First-principles data

Crystal & Case & Theory & Remark & ΔETS relative to the clean surface (gas-phase reference for both) [eV] \\
\hline
reaction N2H4* → 2 NH2* on Ir(111) precovered with 2.5 Me-amd per nm² & 1.61 nm² cell, Me-amd: N,N'-dimethylacetamidinate & r2SCAN+rVV10//rev-vdW-DF2 & the same calculation in rev-vdW-DF2 missed its lab check on clean surfaces' barriers; the clean surface's cell may differ in width & 0.59 \\
surface reaction Mo((CH3)3CN)2Cl2(a) → Mo((CH3)3CN)Cl2(a) + (CH3)3CN(a) on Mo(110) with a preadsorbed B density of 24.0 nm⁻² & A = 1.75 nm² & RPBE//rev-vdW-DF2 & the barrier may be far too high, as the path may not begin at the reactant's lowest pose; the search may have missed a lower arrangement of the layer; the clean surface was searched harder than the layer & 2.65 \\
HCOOH* dissociating to HCOO* + H* on Ru(10-15) at 2.4 Me-amd/nm² & 1.69 nm² cell, Me-amd: N,N'-dimethylacetamidinate & optB88-vdW//rev-vdW-DF2 & the same calculation in rev-vdW-DF2 missed its lab check on clean surfaces' barriers; the clean surface's cell may differ in width & 0.29 \\
reaction Rh(Me-amd)(CO)2* + O* → Rh(CH3NC(CH3)NCH2)(CO)2* + OH* on Rh(111) precovered with 10.2 O per nm² & 1.57 nm² cell, Me-amd: N,N'-dimethylacetamidinate & r2SCAN+rVV10//rev-vdW-DF2 & the same calculation in rev-vdW-DF2 missed its lab check on clean surfaces' barriers; the barrier may be too high, as the path starts above the reactants' lowest state; the slab's lower magnetic state isn't used; the clean surface's cell may differ in width; it binds differently on the clean surface & 2.96 \\